BaScNi4P4 [P4/mmm]; r2SCAN meta-GGA; 5p-projected electron count per Ba site in the occupied bands: 6.0; EF-referenced center of mass of the occupied Ba 5p partial DOS: -13.68 eV; 3d-projected electron count per Sc site in the occupied bands: 2.0; EF-referenced center of mass of the occupied Sc 3d partial DOS: -2.68 eV; 3d-projected electron count per Ni site in the occupied bands: 8.9; EF-referenced center of mass of the occupied Ni 3d partial DOS: -2.56 eV
BaTiSi2O7 [C2]; r2SCAN meta-GGA; EFG Vzz (Ba): -17.8 ×10²¹ V/m²; ηQ(Ba): 0.92; magnitude of e²qQ/h at the Ba site: 101 MHz; Ba NQR frequency ν_NQR (highest line): 57.4 MHz; EFG Vzz (Ti): -6.66 ×10²¹ V/m²; ηQ(Ti): 0.21
CsRaPSe4 [P21/m]; r2SCAN+rVV10; shortest P–Se distance: 2.19 Å; shortest Ra–Se distance: 3.33 Å; shortest Cs–Se distance: 3.68 Å
CdNaPSe4 [I-4, tetragonal]; r2SCAN+rVV10; average electron effective mass: 1.70 m₀
C9H12O4 [P-1, triclinic]; r2SCAN + spin-orbit coupling; spin splitting ΔEVB: 0.00 meV; spin-splitting coefficient αVB: 0.00 eV Å; magnitude of the conduction-band spin splitting: 0.00 meV; CB spin-splitting coefficient α: 0.00 eV Å
O2Ru [P21/c, monoclinic]; r2SCAN meta-GGA; magnetic moment per atom: 0.00 μB/atom
C6H9N2O5P [Cc, monoclinic]; r2SCAN+rVV10; average electron effective mass: 11.00 m₀
CaY3Zn4 [P4/mmm, tetragonal]; r2SCAN meta-GGA; B0: 58 GPa
Hf2Ru3Ti [P4/mmm, tetragonal]; r2SCAN meta-GGA; unscreened Drude plasma energy: 4.27 eV; lowest plasmon excitation energy: 12.65 eV; solar-weighted absorptance of an optically thick sample: 46 %; daylight transmission at 10 nm thickness: 15 %; width of the hyperbolic frequency range: 0.00 eV; mean imaginary part of the interband dielectric function from 800 to 2500 nm: 23
C11H9F3N4O2 [P-1]; r2SCAN+rVV10; volume: 9.5 Å3/atom
Cl6Cu2Sb [C2, monoclinic]; r2SCAN+U+rVV10; μ_0M_s: 0.053 T
Ni2PtS6 [C2/m, monoclinic]; r2SCAN+rVV10; EFG Vzz (Ni): 0.99 ×10²¹ V/m²; ηQ(Ni): 0.65; magnitude of e²qQ/h at the Ni site: 3.87 MHz; Ni NQR frequency ν_NQR (highest line): 2.07 MHz
B2CrMn [Amm2, orthorhombic]; r2SCAN meta-GGA; magnetic moment per atom: 0.00 μB/atom
Cu [Im-3m]; r2SCAN meta-GGA; mean imaginary part of the interband dielectric function from 800 to 2500 nm: 0.21
B2CaO6Sr2 [C2/m, monoclinic]; r2SCAN meta-GGA; VB1–VB2 splitting: 0.07 eV
NbMn2Pd9 [P4/mmm]; r2SCAN meta-GGA; magnitude of e²qQ/h at the Mn site: 4.08 MHz; Mn NQR frequency ν_NQR (highest line): 1.22 MHz
In2Sn2Y [Cmcm, orthorhombic]; r2SCAN meta-GGA; formation energy: -0.33 eV per atom
AsHfRh5 [P4/mmm, tetragonal]; r2SCAN meta-GGA; mean imaginary part of the interband dielectric function from 800 to 2500 nm: 38
Co2NiTe4 [C2/m, monoclinic]; r2SCAN meta-GGA; formation energy: -0.12 eV per atom
Cl8CuFe2Rb [C2/m, monoclinic]; r2SCAN+U+rVV10; m* of holes at 3° from the a-axis: 14 m₀; hole mass along the b-axis: 39 m₀; valence-band hole effective mass at an angle of 3° to the reciprocal axis c*: 42 m₀
Mg4In7Bi [C2/m]; r2SCAN meta-GGA; partial DOS of In 5s states at EF per eV and In atom: 0.11; partial DOS of In 5p states at EF per eV and In atom: 0.35; partial DOS of Bi 6s states at EF per eV and Bi atom: 0.035; partial DOS of Bi 6p states at EF per eV and Bi atom: 0.42
CuNaS3Ti [Pnma, orthorhombic]; r2SCAN meta-GGA; electron density-of-states effective mass: 4.0 m₀; 300 K effective density of conduction-band states NC: 2e+20 cm⁻³; ΔE to next CB: 0.00 eV; hole effective mass mh*: 1.0 m₀; hole DOS effective mass: 2.2 m₀; Nv at 300 K: 8.1e+19 cm⁻³
CaGe2NiRu [I-4m2, tetragonal]; r2SCAN meta-GGA; g(EF): 0.32 per eV per atom
CaCuFS [P4/nmm, tetragonal]; r2SCAN meta-GGA; 3d-projected electron count per Cu site in the occupied bands: 9.8; centroid of the occupied Cu 3d PDOS (E_VBM = 0): -2.07 eV; 3p-projected electron count per S site in the occupied bands: 5.2; centroid of the occupied S 3p PDOS (E_VBM = 0): -3.81 eV; 2p-projected electron count per F site in the occupied bands: 5.8; centroid of the occupied F 2p PDOS (E_VBM = 0): -6.21 eV